Calculated properties

Within PBE, the (110) surface of SiSe2 in I-42d (6.0 Å film) is found to have an ionization energy of 6.12 eV. The (11-20) surface plane of GaAlP2 in R3m, no. 160 (5.8 Å film) was studied in HSE06@PBE, where its ionization energy equals 6.03 eV. Within PBE+D3(BJ), the (110) surface plane of GeSiO4 in C2221, no. 20 (15.2 Å film) is found to have an ionization energy of 8.22 eV. The (010) surface plane of SiGe in Cm, no. 8 (6.0 Å film, hydrogen-capped) was studied in HSEsol, where its ionization energy equals 5.22 eV. Within rev-vdW-DF2, a freestanding sheet of Ge4SSeTe2 in Pm, no. 6 (2 layers) (remark: doubtful) is found to have an ionization energy of 4.76 eV. Within PBE, a freestanding sheet of WMo2S6 in Cm, no. 8 (2 layers) (remark: doubtful) is found to have an ionization energy of 5.22 eV. Within PBE+D3, the (11-20) surface of Mg5S4Se in R3m (8.1 Å film) is found to have an ionization energy of 6.20 eV. The (100) surface plane of tetragonal LaVO4 in I41/amd, no. 141 (7.5 Å film) was studied in PBE, where its ionization energy equals 6.97 eV. Within PBE, the (100) surface plane of Si5C in I-4m2, no. 119 (5.4 Å film, hydrogen-capped) is found to have an ionization energy of 4.07 eV. The (11-20) surface of CuPt-ordered Ga2PAs in R3m (5.9 Å film) was studied in r²SCAN, where its ionization energy equals 5.39 eV. Within PW91, the (100) surface plane of t-ZrO2 (9.1 Å film) is found to have an ionization energy of 5.14 eV. Within MS2, the (10-10) surface plane of w-BN (13.2 Å film) is found to have an ionization energy of 6.60 eV.